Computed values

Formula  Space group  System  Functional  Remark  Result
1T-ZrS2  P-3m1  F on S's site, in the growth that favours it most  r²SCAN+rVV10 with HSE06 band edges  further charges may be stable  formation energy with Fermi level in mid gap 0.25 eV
4H-CSi  P63mc  phosphorus-scandium pair (PSi–ScSi)  HSE06  -  net spin moment (charge +1) 1 μB; net spin moment (charge 0) 0 μB
C2H8Br3CuNO  P-1  (001)-oriented surface, Br termination above H and Cu  r²SCAN+rVV10  -  surface energy 0.27 J/m2
AlCuGeS4  I-4  sulfur monovacancy (VS)  r²SCAN with HSE06 band edges  -  transition level above valence band (+2/0) 0.62 eV; transition level below conduction band (+2/0) 2.35 eV